{"formula": "bare W(110) versus 4H-SiC(0001), with one H on each top Si atom", "case": "initial uptake of tetrakis(dimethylamido)hafnium after the inhibitor (dimethylamino)trimethylsilane (100 Pa; a full layer wherever it stays), precursor at 10 Pa", "xc": "transition-state theory on rev-vdW-DF2//r2SCAN+rVV10 (no better than guessing on published processes)", "remark": "this method missed its lab check on sticking probabilities; first steps on ideal surfaces, not a film's selectivity; this approach missed its lab check on selectivity; uptake on H-terminated SiC is rough; uptake on W(110) may be too high", "log10 of the uptake rate on W(110) over that on H-terminated SiC (150 °C)": 0.6, "log10 of the uptake rate on W(110) over that on H-terminated SiC (250 °C)": 0.2, "log10 of the uptake rate on W(110) over that on H-terminated SiC (350 °C)": 0.0}